Computed values

Task: estimate the r2SCAN's bands fitted to HSE06's (with spin-orbit coupling) result for ZnCd2Te3 (space group Cc).
Answer: Eg of the adopted band structure in HSE06 with spin-orbit interaction 1.46 eV

Q: What does r2SCAN's bands fitted to HSE06's (with spin-orbit coupling) give for Y3ScO6 (space group R3) (temperature: 600, bands: hse06, carriers: holes, doping: 19)?
A: The Eg of the adopted band structure in HSE06 with spin-orbit interaction is 6.20 eV.

Q: What does r2SCAN's bands fitted to HSE06's (with spin-orbit coupling) give for MgAg2SiSe4 (space group I-4) (temperature: 600, bands: hse06, carriers: electrons, doping: 19)?
A: The Eg of the adopted band structure in HSE06 with spin-orbit interaction is 2.15 eV.

Q: What does r2SCAN's bands fitted to HSE06's (with spin-orbit coupling) give for CsAl(SeO4)2 (space group P-3)?
A: The Eg of the adopted band structure in HSE06 with spin-orbit interaction is 5.86 eV.

Q: What does r2SCAN's bands fitted to HSE06's (with spin-orbit coupling) give for SnCa3Se4 (space group P4/mmm)?
A: The Eg of the adopted band structure in HSE06 with spin-orbit interaction is 0.64 eV.

Task: estimate the r2SCAN's bands fitted to HSE06's (with spin-orbit coupling) result for LaRbS4 (space group P4/nbm) (temperature: 900, bands: hse06, carriers: holes, doping: 19).
Answer: Eg of the adopted band structure in HSE06 with spin-orbit interaction 2.31 eV

Task: estimate the r2SCAN's bands fitted to HSE06's (with spin-orbit coupling) result for K2AgP (space group Cmcm).
Answer: Eg of the adopted band structure in HSE06 with spin-orbit interaction 1.82 eV

Task: estimate the r2SCAN's bands fitted to HSE06's (with spin-orbit coupling) result for ordered ZnSe0.75S0.25 (space group I-42m) (temperature: 300, bands: hse06, carriers: electrons, doping: 19).
Answer: Eg of the adopted band structure in HSE06 with spin-orbit interaction 2.56 eV

Q: What does r2SCAN's bands fitted to HSE06's (with spin-orbit coupling) give for SnHfTe4 (space group Cmc2_1)?
A: The Eg of the adopted band structure in HSE06 with spin-orbit interaction is 0.31 eV.

Task: estimate the r2SCAN's bands fitted to HSE06's (with spin-orbit coupling) result for 2H-SnS2.
Answer: Eg of the adopted band structure in HSE06 with spin-orbit interaction 2.19 eV

Task: estimate the r2SCAN's bands fitted to HSE06's (with spin-orbit coupling) result for AgPN2 (space group I-42d) (temperature: 900, bands: hse06, carriers: holes, doping: 19).
Answer: Eg of the adopted band structure in HSE06 with spin-orbit interaction 3.34 eV

Task: estimate the r2SCAN's bands fitted to HSE06's (with spin-orbit coupling) result for ilmenite-type TiZnO3 (space group R-3).
Answer: Eg of the adopted band structure in HSE06 with spin-orbit interaction 4.77 eV

Q: What does r2SCAN's bands fitted to HSE06's (with spin-orbit coupling) give for SnZrO4 (space group Cmmm)?
A: The Eg of the adopted band structure in HSE06 with spin-orbit interaction is 3.96 eV.

Q: What does r2SCAN's bands fitted to HSE06's (with spin-orbit coupling) give for ordered GeTe0.5Se0.5 (space group R3m) (temperature: 900, bands: hse06, carriers: electrons, doping: 19)?
A: The Eg of the adopted band structure in HSE06 with spin-orbit interaction is 0.62 eV.

Task: estimate the r2SCAN's bands fitted to HSE06's (with spin-orbit coupling) result for LaCN2F (space group Cmcm).
Answer: Eg of the adopted band structure in HSE06 with spin-orbit interaction 3.96 eV

Task: estimate the r2SCAN's bands fitted to HSE06's (with spin-orbit coupling) result for CuAu-type In0.5Ga0.5As.
Answer: Eg of the adopted band structure in HSE06 with spin-orbit interaction 0.59 eV

Q: What does r2SCAN's bands fitted to HSE06's (with spin-orbit coupling) give for GaAuTeSe (space group Cc)?
A: The Eg of the adopted band structure in HSE06 with spin-orbit interaction is 1.85 eV.

Task: estimate the r2SCAN's bands fitted to HSE06's (with spin-orbit coupling) result for HgBeSe2 (space group I-42d) (temperature: 300, bands: hse06, carriers: electrons, doping: 19).
Answer: Eg of the adopted band structure in HSE06 with spin-orbit interaction 1.79 eV

Q: What does r2SCAN's bands fitted to HSE06's (with spin-orbit coupling) give for ordered Cd0.25Zn0.75S (space group Pmn2_1)?
A: The Eg of the adopted band structure in HSE06 with spin-orbit interaction is 2.94 eV.

Task: estimate the r2SCAN's bands fitted to HSE06's (with spin-orbit coupling) result for Zn2MgSe3 (space group Cmc2_1) (temperature: 600, bands: hse06, carriers: electrons, doping: 19).
Answer: Eg of the adopted band structure in HSE06 with spin-orbit interaction 2.79 eV

Q: What does r2SCAN's bands fitted to HSE06's (with spin-orbit coupling) give for In2Ca5Sb6 (space group Pbam)?
A: The Eg of the adopted band structure in HSE06 with spin-orbit interaction is 0.53 eV.

Q: What does r2SCAN's bands fitted to HSE06's (with spin-orbit coupling) give for ZnS (space group P6_222)?
A: The Eg of the adopted band structure in HSE06 with spin-orbit interaction is 2.89 eV.

Task: estimate the r2SCAN's bands fitted to HSE06's (with spin-orbit coupling) result for SnZnAg2Te4 (space group I-4).
Answer: Eg of the adopted band structure in HSE06 with spin-orbit interaction 0.66 eV

Task: estimate the r2SCAN's bands fitted to HSE06's (with spin-orbit coupling) result for AuSbS (space group Pca2_1).
Answer: Eg of the adopted band structure in HSE06 with spin-orbit interaction 0.90 eV

Task: estimate the r2SCAN's bands fitted to HSE06's (with spin-orbit coupling) result for PbCu2O2 (space group C2/c) (temperature: 600, bands: hse06, carriers: holes, doping: 19).
Answer: Eg of the adopted band structure in HSE06 with spin-orbit interaction 1.57 eV

Task: estimate the r2SCAN's bands fitted to HSE06's (with spin-orbit coupling) result for BeCdSe2 (space group Pna2_1).
Answer: Eg of the adopted band structure in HSE06 with spin-orbit interaction 2.74 eV

Q: What does r2SCAN's bands fitted to HSE06's (with spin-orbit coupling) give for K3SbSe4 (space group R3c)?
A: The Eg of the adopted band structure in HSE06 with spin-orbit interaction is 2.33 eV.

Q: What does r2SCAN's bands fitted to HSE06's (with spin-orbit coupling) give for ordered Mg0.25Hg0.75S (space group I-42m) (temperature: 900, bands: hse06, carriers: holes, doping: 19)?
A: The Eg of the adopted band structure in HSE06 with spin-orbit interaction is 1.38 eV.

Task: estimate the r2SCAN's bands fitted to HSE06's (with spin-orbit coupling) result for AlInCu2Se2S2 (space group C2).
Answer: Eg of the adopted band structure in HSE06 with spin-orbit interaction 1.76 eV

Q: What does r2SCAN's bands fitted to HSE06's (with spin-orbit coupling) give for Ga2GeS (space group I-42d) (temperature: 900, bands: hse06, carriers: electrons, doping: 19)?
A: The Eg of the adopted band structure in HSE06 with spin-orbit interaction is 1.54 eV.

Task: estimate the r2SCAN's bands fitted to HSE06's (with spin-orbit coupling) result for MgAg2GeSe4 (space group I-4).
Answer: Eg of the adopted band structure in HSE06 with spin-orbit interaction 1.55 eV

Q: What does r2SCAN's bands fitted to HSE06's (with spin-orbit coupling) give for SnAg2Cl6 (space group R-3)?
A: The Eg of the adopted band structure in HSE06 with spin-orbit interaction is 3.42 eV.